Simulation summary

HfZrPd4In2 [P-6m2], (11-20) surface, 6.7 Å film by r2SCAN => nearest-neighbor distance averaged over all atoms 2.697 Å, vertical distance between the film's topmost and bottommost nuclei 5.083 Å, closest atom–atom distance 2.625 Å
ZnBeS₂ (010) [#26], 18.8 Å film by HSE06 => nearest-neighbor distance averaged over all atoms 2.163 Å, vertical distance between the film's topmost and bottommost nuclei 16.91 Å, closest atom–atom distance 2.101 Å
InGaSSe2 [R3m], sheet, 2 layers by r²SCAN+D3(BJ) => nearest-neighbor distance averaged over all atoms 2.429 Å, geometric thickness (center to center of the outermost atoms) 15.75 Å, average interlayer distance d 9.486 Å
Ni₄S (001) [#114], 10.0 Å film by r2SCAN => nearest-neighbor distance averaged over all atoms 2.152 Å, vertical distance between the film's topmost and bottommost nuclei 8.776 Å, closest atom–atom distance 2.115 Å
Cu₅Pd₆Ge, (010) film, about 13 Å thick (on the ordered crystal's own axes), with Ag for the outermost Cu by PBEsol => nearest-neighbor distance averaged over all atoms 2.545 Å, geometric thickness (center to center of the outermost atoms) 11.84 Å, substituent–host nearest-neighbor distance in the film 2.673 Å
Ru₄MnV₅ (101) [#123], 11.5 Å film by r2SCAN => nearest-neighbor distance averaged over all atoms 2.463 Å, vertical distance between the film's topmost and bottommost nuclei 10.63 Å, closest atom–atom distance 2.266 Å
AlW₂, (11-20) film, about 13 Å thick ({110} on the underlying cubic axes), with Ge for the outermost Al by PBEsol => nearest-neighbor distance averaged over all atoms 2.621 Å, geometric thickness (center to center of the outermost atoms) 11.41 Å, substituent–host nearest-neighbor distance in the film 2.803 Å
Pt₈Ge (100) [#139], 8.3 Å film by r2SCAN => nearest-neighbor distance averaged over all atoms 2.616 Å, vertical distance between the film's topmost and bottommost nuclei 7.476 Å, closest atom–atom distance 2.459 Å